First-principles data

WNb3S7Te (#6), (001)-plane biaxial strain: +1.2%
functional: r2SCAN+rVV10
longest distance from W to its first shell of neighbours: 2.435 Å
strain normal to the (001) plane: -0.375 %

WTiSi2 (#31), (010)-plane biaxial strain: -2.4%
functional: DFT-r2SCAN
longest distance from W to its first shell of neighbours: 2.560 Å
strain normal to the (010) plane: 2.470 %

WPO4F (#15), (001)-plane biaxial strain: -1%
functional: DFT-r2SCAN
longest distance from W to its first shell of neighbours: 2.005 Å
strain normal to the (001) plane: 0.601 %

W2SeTe3 (Pm), +1.5% biaxial strain in the (001) plane
functional: r2SCAN+D3(BJ)
longest distance from W to its first shell of neighbours: 2.869 Å
strain normal to the (001) plane: -1.788 %

Nb2WMo4 (Fmm2)
functional: DFT-r2SCAN
longest distance from W to its first shell of neighbours: 3.236 Å

W3MoSe4Te4 (#6), (001)-plane biaxial strain: +1.5%
functional: r2SCAN+D3(BJ)
longest distance from W to its first shell of neighbours: 2.936 Å
strain normal to the (001) plane: -1.566 %

W2RuCo5 (Amm2), -1.5% uniaxial strain along [010]
functional: DFT-r2SCAN
longest distance from W to its first shell of neighbours: 2.643 Å
mean transverse strain: 0.400 %

TiWNi2Si2 (P21/m), at 5 GPa
functional: DFT-r2SCAN
longest distance from W to its first shell of neighbours: 3.205 Å
change in volume: -2.128 %

W2VS3Se3 (#8), (100)-plane biaxial strain: -1.5%
functional: r2SCAN+D3(BJ)
longest distance from W to its first shell of neighbours: 2.539 Å
strain normal to the (100) plane: 0.893 %

W2Mo2SeTe7 (#8), (100)-plane biaxial strain: +1%
functional: r2SCAN+rVV10
longest distance from W to its first shell of neighbours: 2.742 Å
strain normal to the (100) plane: -0.509 %

TaW3 (#71)
functional: DFT-r2SCAN
longest distance from W to its first shell of neighbours: 2.799 Å

tungsten oxydichloride (#12), at 3 GPa
functional: r2SCAN+rVV10
longest distance from W to its first shell of neighbours: 1.889 Å
change in volume: -6.743 %